cubic molybdenum (Mo) (Im3̄m, no. 229), Cu_Mo–Cl_Mo defect pair, supercell with 108 lattice sites / PBEsol on rescaled r2SCAN geometries (remark: not checked against measurements; only an order of magnitude, with no vibrational entropy) / log₁₀ Keq for the pairing reaction X + Y ⇌ XY at 100 °C (dilute limit, concentrations normalized per host atom): 5.3 / log₁₀ Keq for the pairing reaction X + Y ⇌ XY at 400 °C (dilute limit, concentrations normalized per host atom): 3.0